Formula & Space group & Case & Theory & Remark & Result \\
\hline
atomic F adsorbed on Ru(0001), with a full layer of H in fcc hollows & - & coverage 0.99 per nm², reacted: HF (with H from the surface, unbound) & rev-vdW-DF2 & not checked against measurements; other products may be lower & reactive adsorption energy from the gas (negative if exothermic) -3.59 eV \\
amorphous InGaZnO4 (cooled at 270 K/ps) & - & O atom (bonded to 2 Ga and 1 Zn at 1.83 to 2.02 Å), defect-free, quenched sample 7 & r2SCAN meta-GGA & such values missed their lab check; a learned potential made the glass & quadrupole coupling C_Q of ¹⁷O 4.66 MHz; field-gradient asymmetry η 0.36 \\
HF adsorbed on hydroxylated α-cristobalite SiO$_2$(101) with 4.9 single Si–OH groups per nm² & - & coverage 0.61 per nm², intact & rev-vdW-DF2//r²SCAN+rVV10 & the same calculation in r2SCAN+rVV10 missed its lab check & adsorption energy (negative if bound) -0.65 eV \\
fluorinated α-Al$_2$O$_3$ (0001) surface with an F coverage of 15.3 nm⁻² & - & ligand transfer F* + BCl3 → Cl* + BFCl2, which hands Cl to a top Al atom (originally bonded to 3 O and 3 F), 1.37 nm² cell & HSE06-D3(BJ)//r²SCAN+rVV10 & not checked against measurements & adsorption energy before reaction (negative if bound) -0.38 eV; reaction energy (from the separated reactants to the separated products, in the surface's lowest form found) 0.41 eV \\
gas-phase dissociation Sn(dmamp)⁺ → Sn⁺ + dmamp & - & dmamp: 1-dimethylamino-2-methyl-2-propoxo & ωB97M-V//ωB97X-D3(BJ) & not checked against measurements & dissociation energy at 0 K 5.44 eV \\
free-standing (110) slab of monoclinic (P21/c) HfO$_2$ with 8 cation layers & - & with 1 × (3 O replaced by 2 N) on each face per 38 Å² cell & one-shot HSE06 on r²SCAN+rVV10 orbitals and geometries & not checked against measurements; the k-mesh can miss a band edge & electron affinity (from the bulk band edge, mean of both faces) 1.25 eV \\
rearranged fluorine-terminated β-Ga$_2$O$_3$(010) slab (terminal and bridging F) after HF adsorption at 4.4 molecules nm⁻² & - & removal of one surface atom as H2O(g), 1.37 nm² cell & r²SCAN+rVV10 & not checked against measurements; a rebuilt layer, which a real surface needn't reach; an upper bound & removal energy (at the easiest site found, with any ligands taken from the surface) 1.85 eV \\
Si & Fd-3m & recoiling Si atom, bonded to 4 Si, 144-atom cell at 0 K, kicked about 3° off [-3-1-1], 57° from pointing at a bonded neighbour, on a line that passes 0.2 Å from the Si atom 4.5 Å ahead & r²SCAN molecular dynamics & - & farthest excursion of the struck atom (after a recoil of 20.6 eV) 3.82 Å; farthest excursion of the struck atom (after a recoil of 22.6 eV) 4.55 Å; farthest excursion of the struck atom (after a recoil of 24.8 eV) 4.71 Å \\
amorphous Al$_2$O$_3$ on an amorphous InGa$_3$Zn$_2$O$_8$ substrate & - & model's 2 O atoms bonded to two In and one Al in the amorphous InGa3Zn2O8 in a stack & PBEsol on HSE06 geometries & atoms' shifts narrowly missed their lab check; one small model of the interface & mean initial-state O 1s binding-energy shift (relative to the mean line inside the amorphous InGa3Zn2O8) -0.79 eV; lowest initial-state O 1s binding-energy shift (relative to the mean line inside the amorphous InGa3Zn2O8) -0.91 eV; highest initial-state O 1s binding-energy shift (relative to the mean line inside the amorphous InGa3Zn2O8) -0.67 eV \\
the Σ35 (513)[11-2] symmetric tilt grain boundary in bcc Mo & - & - & r²SCAN + Landauer transport & this method missed its lab check; may not be converged & specific resistance 0.876 fΩ m²; mean electron reflection probability 51.2 %; Landauer conductance per area 0.5844 ×10¹⁵ S/m² \\
hydrogen-terminated Si(001)-2×1 surface & - & reaction SiCl2(g) + H* → SiHCl2* (insertion in a surface bond) at a surface Ge atom next to Ge, 2.36 nm² cell & rev-vdW-DF2//r²SCAN+rVV10 & not checked against measurements & activation barrier (from the adsorbed state) 0.64 eV; transition-state energy (relative to the separated reactants) 0.06 eV; reverse barrier 1.94 eV; overall barrier (largest rise from any state to a later one) 0.64 eV \\
amorphous Ga-Zn oxide (Ga:Zn = 1:5) & - & Zn atom (bonded to 4 O; 2.51 Å from the defect) at an O vacancy holding two H (charge +2; as one H on metal and a hydroxyl; the missing O was bonded to 4 Zn; nearest metals Zn at 2.1 Å, Zn at 2.2 Å, Zn at 2.3 Å, Zn at 2.8 Å and Zn at 3.7 Å) & LAK on r²SCAN geometries & such values missed their lab check; a learned potential made the glass & quadrupole coupling C_Q of ⁶⁷Zn -35.0 MHz \\
gas-phase ligand exchange Ir(acac)(CO)2 + Al(CH3)3 → Ir(CH3)(CO)2 + Al(acac)(CH3)2 & - & acac: acetylacetonate & ωB97M-V//ωB97X-D3(BJ) & not checked against measurements & activation enthalpy at 298 K (from separated reactants, singlet path) -15.5 kJ/mol \\
transition state in the aqueous cleavage of the Si-N bond of Si(OH)3-NHSiH3 (a cluster model of silicon nitride) by water (helped by F⁻) & - & 3 further explicit waters, etchant at 1 mol/L, direct path with no adduct; at this point: Si-O forms, Si-N breaks and H transfer & ωB97M-V/SMD//B3LYP-D4 & - & Si-N Wiberg bond order (bond to the leaving group) 0.20; intrinsic atomic orbital charge on the central Si 1.84 e; intrinsic atomic orbital charge on the leaving N -0.97 e; Si-O Wiberg bond order (forming bond) 0.54 \\
aqueous reaction in which HF breaks the Ge-Ge bond of the Ge model cluster Ge(GeH$_3$)(OH)$_2$-GeH$_3$ & - & 3 further explicit waters, etchant at 1 mol/L, associative path & ωB97M-V/C-PCM//B3LYP-D4 & this method missed its lab check; ωB97M-V's barriers for Ge and SiGe are far above those from measured etch rates & Gibbs energy barrier at 25 °C (largest rise from the reactants or any minimum reached first) 132.9 kJ/mol; log10 of the Eyring rate per bond in s⁻¹ (25 °C, 1 mol/L of etchant) -10.5 \\
bare Cu(111) & - & reaction [CH3S]* + Ru(tmm)(CO)3 → [CH3S]Ru(tmm)(CO)2* + CO (Ru(tmm)(CO)3 = tricarbonyl(trimethylenemethane)ruthenium) at a full inhibitor layer of methanethiol (bound by MeSH → CH3S* + ½ H2; 6.1 per nm²), 1.48 nm² cell & r²SCAN+rVV10 & an unconfirmed saddle & Bader charge of the reacting S atom at the transition state -0.37 e; Bader charge of the reacting Ru atom at the transition state 0.85 e; Bader charge of the reacting C atom at the transition state 1.14 e \\
hexagonal SiC (silicon carbide) & P6$_3$mc, #186 & 4H polytype, in shear on (11-22) along [11-2-3], other stresses relaxed & r2SCAN meta-GGA & - & true shear stress (at 35% shear strain) 11.2 GPa \\
polar Pca2₁ phase of Hf$_{0.5}$Zr$_{0.5}$O$_2$ with 3.12 cat.% Zn and compensating vacancies on 1.56% of O sites & - & (001) film at -2% biaxial strain, one quasi-random Zr16Hf15ZnO63 cell, single domain, axis 1 the long one and 3 along the polarization as counted from fluorite & r²SCAN+rVV10 & not checked against measurements & elastic constant C11 437 GPa; elastic constant C22 391 GPa; elastic constant C33 415 GPa; elastic constant C23 150 GPa; elastic constant C13 139 GPa; elastic constant C12 193 GPa \\
bond-breaking step that turns adsorbed CHCC into adsorbed CCC plus hydrogen adatom on Al/Co-terminated CoAl(110) & - & - & optB88-vdW//rev-vdW-DF2 & the same calculation in rev-vdW-DF2 missed its lab check; the program warned about an electronic state & activation barrier from the adsorbed reactant 0.75 eV \\
polar orthorhombic (Pca21) Hf0.5Zr0.5O2 with Sb on 18.8% of the cation sites and compensating vacancies on 4.69% of the O sites & - & stress-free, one quasi-random Hf13Zr13Sb6O61 cell, single domain, axis 1 the long one and 3 along the polarization as counted from fluorite & r²SCAN+rVV10 & - & clamped-ion piezoelectric constant e33 0.65 C/m²; internal-strain part of the piezoelectric constant e33 -1.64 C/m²; clamped-ion elastic constant C33 390 GPa \\
polar Pca2₁ phase of ZrO$_2$ with 18.8 cat.% Fe and compensating vacancies on 4.69% of O sites & - & stress-free, one quasi-random Zr26Fe6O61 cell, single domain, axis 1 the long one and 3 along the polarization as counted from fluorite & DFT (PBEsol) & not checked against measurements; the gap is narrow, which makes responses unsure & elastic constant C11 238 GPa; elastic constant C22 307 GPa; elastic constant C33 304 GPa; elastic constant C23 95 GPa; elastic constant C13 64 GPa; elastic constant C12 93 GPa \\
non-polar orthorhombic (Pbcn) Hf0.5Zr0.5O2 with Te on 12.5% of the cation sites & - & stress-free, one quasi-random Hf14Zr14Te4O64 cell & r2SCAN meta-GGA & not checked against measurements & computed band gap (counting any defect levels) 3.70 eV \\